O-adsorbed RhSi(011) (MnP-type, Si-terminated, axes b < a < c), slab cell with a surface area of 1.58 nm² by optB88-vdW//rev-vdW-DF2 (remark: not checked against measurements; the surface itself rearranges; lies above a mixture of thinner and denser layers in rev-vdW-DF2) → average formation energy per adsorbed species at 5.1 per square nanometre, relative to O2 in the gas phase -2.48 eV, average formation energy per adsorbed species at 7.6 per square nanometre, relative to O2 in the gas phase -2.70 eV
HCOOH adsorbed on Co(0001) by r2SCAN+rVV10//rev-vdW-DF2 (remark: the same calculation in rev-vdW-DF2 missed its lab check) → adsorption energy E_ads (negative = bound) -0.79 eV, formation energy relative to H2O(g), CH4(g) and H2(g) 1.46 eV
gallium(III) antimonide (F-43m), Mn_Ga at the (110) APB, in the q = -1 charge state by DFT (r2SCAN) → local magnetic moment on Mn in the site adjacent to the fault plane 4.40 μB, μ(Mn) far from the fault 4.42 μB
tungsten silicide (I4/mmm), suspended (110)-oriented film, 0.68 nm in thickness,, slab of 3 atomic layers, ordered O adlayer (5.6 atoms/nm²) on the top surface, 300 K, transport along [1-10] by PBEsol on rescaled r2SCAN geometries (remark: not checked against measurements) → ballistic electrical conductance per unit transverse length 6.24 G₀/nm, conductance per unit cross-section in the ballistic limit 0.710 ×10¹⁵ S/m², ballistic conductance per unit area relative to bulk 5.17, conductivity normalised by its bulk value at the same constant τ 2.53, ballistic conductance normalised by that of the bare film for the same transport direction 0.851
reactant complex (RC) of the protolysis Pt(CH2CHCH2)2(g) + HCOOH(g) → Pt(CH2CHCH2)(HCOO)(g) + CH3CHCH2(g), multiplicity = 1 by PBE0-D3(BJ)//ωB97X-D3(BJ) (remark: not checked against measurements) → relative enthalpy ΔH at 298 K (isolated reactants taken as zero) -32.0 kJ mol⁻¹
one V atom on suspended single-layer 1H-MoS2 with one O substituting for S on the upper side, TS for passing through the sheet by r2SCAN+rVV10 → minimum V–Mo separation 2.35 angstrom, structural deformation energy of the sheet 6.78 eV
the aqueous cleavage of the Si-Ge bond of Si(GeH3)(OH)2-GeH3 (a cluster model of SiGe) by water (helped by HF), 3 further explicit waters, etchant at 1 mol/L, direct path with no adduct by ωB97M-V/SMD//B3LYP-D4 (remark: this method missed its lab check; ωB97M-V's barriers for Ge and SiGe are far above those from measured etch rates) → gas-phase electronic contribution to ΔG‡ at 25 °C 32.4 kJ mol⁻¹, solvation contribution to the Gibbs free energy of activation (implicit solvent, 25 °C) -8.5 kJ mol⁻¹, zero-point vibrational energy (ZPVE) contribution to the Gibbs energy of activation at 25 °C 4.6 kJ mol⁻¹, thermal enthalpy component of the free energy barrier at 25 °C -3.9 kJ mol⁻¹, −TΔ‡S (25 °C) 61.2 kJ mol⁻¹
Ru(0001) (clean surface), O atom (in C4H11OSi; bonded to C and Si) of reacted SiMe3(OEt) (split into C4H11OSi (on Ru) and CH3 (on Ru)), at a coverage of 0.99/nm² by r2SCAN ΔSCF on r2SCAN+rVV10 geometries (remark: not checked against measurements; other products may be lower) → core-level O 1s binding-energy shift (relative to O bonded to C and Si in gaseous SiMe3(OEt), after adding the adsorbate-free surface's work function) -0.99 eV, initial-state part of the O 1s shift (relative to O bonded to C and Si in gaseous SiMe3(OEt), after adding the adsorbate-free surface's work function) 1.36 eV, final-state (screening) part of the O 1s shift (relative to O bonded to C and Si in gaseous SiMe3(OEt), after adding the adsorbate-free surface's work function) -2.35 eV
an O vacancy holding one H in amorphous InGaZnO4, mean over 3 sites with 2 In + 1 Ga + 1 Zn around the site by hybrid DFT (HSE06) (remark: a learned potential made the glass; not checked against measurements) → reaction energy of H2 gas with the vacancy to fill it, per H atom, charge 0 empty and +1 filled, Fermi level at the conduction band edge (CBM), negative if favorable -0.40 eV, reaction energy of H2 gas with the vacancy to fill it, per H atom, charge +2 empty and +1 filled, Fermi level at the conduction band edge (CBM), negative if favorable -0.58 eV
one Zn atom filling a single Co vacancy 0.1 Å beneath the Co/Si-terminated (100) facet of CoSi by BEEF-vdW on rescaled rev-vdW-DF2 geometries (remark: the same calculation in rev-vdW-DF2 missed its lab check on pure metals) → segregation energy ΔE_seg referenced to a like site 4.3 Å beneath the surface (negative values favour this site) -1.58 eV
gaseous Zn(NEt2)2, name: bis(diethylamido)zinc by PBE0-D3(BJ)//ωB97X-D3(BJ) (remark: not checked against measurements; the ion is at best metastable) → adiabatic electron affinity EA_ad -0.20 eV, first VDE of the corresponding monoanion 1.02 eV
gas-phase electron-impact dissociative ionization ScOCl + e⁻ → Cl⁺ + ScO + 2e⁻ by B2GP-PLYP-D3(BJ)//ωB97X-D3(BJ) (remark: not checked against measurements) → thermochemical reaction threshold ΔE(0 K) 17.60 eV
I on Se's site in free-standing monolayer 1T-PtSe2 by r2SCAN+rVV10 (remark: such values missed their lab check) → (0/+) charge transition level above the VBM 0.78 eV, (0/+) charge transition level below the CBM 0.80 eV, ε(+1/0) vs. vacuum -5.17 eV, (-/0) charge transition level above the VBM 1.65 eV, (-/0) charge transition level below the CBM -0.08 eV, ε(0/-1) vs. vacuum -4.30 eV
Si–O bond cleavage in SiF3-OSi(NH2)3 (silicon oxynitride cluster model) via acid hydrolysis with H3O⁺ in water, 3 additional explicit H₂O, etchant at 1 mol L⁻¹, associative reaction path by ωB97M-V/SMD//B3LYP-D4 (remark: this method missed its lab check) → TS4 electronic energy relative to infinitely separated reactants (Si-O bond scission) -73.5 kJ mol⁻¹, electronic energy ΔE of the product complex referenced to the free reactants -107.3 kJ mol⁻¹
gallium monophosphide (F-43m), P vacancy at the (111) coherent twin boundary, rotation twin, charge state +1, relative to the same bulk site on the lower-energy side of the polar boundary by r2SCAN (VASP) (remark: not checked against measurements; uncertain by about 0.005 eV from the potential step across the fault) → site energy at 1.2 Å from the fault center toward the cation face (hexagonal stacking) -0.014 eV, relative energy of the site in a cubic-stacked layer 2.0 Å from the fault centre towards the anion-terminated face -0.049 eV, segregation energy in a cubic-stacked layer 4.3 Å from the fault centre towards the cation face 0.013 eV, relative energy of the site in a cubic-stacked layer 5.1 Å from the fault centre towards the anion-terminated face 0.002 eV, segregation energy in a cubic-stacked layer 7.5 Å from the fault centre towards the cation face 0.004 eV
the reaction Ir(CO)2* → Ir(CO)* + CO* on Si-terminated IrSi(011) (axes b < a < c) by r2SCAN+rVV10//rev-vdW-DF2 (remark: this method puts whole depositions too far uphill) → reaction energy at infinite separation of the adsorbed species 0.63 eV
Mo(CO)6 adsorbed on AlN(0001), with NH2 on three in four of the top Al atoms and NH3 on the rest, coverage 1.00 per nm², intact by HSE06-D3//r2SCAN+rVV10 (remark: not checked against measurements; the slab has an unscreened polarization field) → adsorption energy (negative if bound) -0.48 eV
Ti(CH3CH(CH3)O)2 adsorbed on Si-terminated C54-TiSi2(111) by r2SCAN+rVV10//rev-vdW-DF2 (remark: the same calculation in rev-vdW-DF2 missed its lab check) → formation energy referenced to solid Ti and gas-phase CH4, H2O and H2 1.08 eV
an O vacancy holding one H in amorphous In-Ga-Zn oxide (In:Ga:Zn = 3:1:1) by HSE06 (relaxed in HSE06) (remark: a learned potential made the glass; not checked against measurements; leaves out levels buried in the valence band; some of its traps are shallow in r2SCAN, and may ionise in a larger cell) → standard deviation over sites of the occupied Kohn-Sham defect level, charge -1 0.30 eV
amorphous indium gallium zinc oxide with an atomic ratio of In:Ga:Zn = 3:2:1, O atom (bonded to 1 In, 1 Ga and 1 Zn; to 2 In, 1 Ga and 1 Zn without the defect; 3.35 Å from the defect) at interstitial H (charge -1; as H on metal; nearest metals In at 1.7 Å, Zn at 2.8 Å, In at 3.1 Å, Ga at 3.2 Å and Ga at 3.2 Å) by HSE06 on r2SCAN geometries (remark: such values missed their lab check; a learned potential made the glass; usually not the lowest form at this charge; the sign means little, as η is near 1) → ¹⁷O quadrupole coupling C_Q (eQV_zz/h) -3.28 MHz
iridium (Fm-3m), suspended (100)-oriented film, 0.96 nm in thickness,, 5 ML thick by RPBE on rescaled r2SCAN geometries (remark: this method missed its lab check on elements' work functions) → WF 5.41 eV
amorphous indium gallium zinc oxide with an atomic ratio of In:Ga:Zn = 4:2:3, O atom (neighbours Ga at 1.83 Å (which has 4 O), Ga at 1.93 Å (4 O), In at 2.20 Å (5 O); 3.68 Å from the defect) at interstitial H (charge -1; as H on metal; nearest metals Ga at 1.8 Å, In at 1.8 Å, Zn at 2.5 Å, In at 2.8 Å and Ga at 2.8 Å) by LAK ΔSCF on r2SCAN geometries (remark: not checked against measurements; a learned potential made the glass; usually not the lowest form at this charge; without the cell's charged background, about 0.2 eV higher per unit of positive charge) → O 1s core-level shift (CLS) from the mean O binding energy in the pristine film 0.33 eV
NH* + O* -> OH* + N* step on the Ni(111) slab by optB88-vdW//rev-vdW-DF2 (remark: the same calculation in rev-vdW-DF2 missed its lab check) → activation barrier with respect to the separately adsorbed reactants 1.61 eV
2H-tungsten(IV) sulfide (P63/mmc), C_W defect by r2SCAN+rVV10 with HSE06 band edges (remark: a charge may not be stable) → (2-/-) charge transition level above the VBM 1.34 eV, (2-/-) charge transition level below the CBM 0.24 eV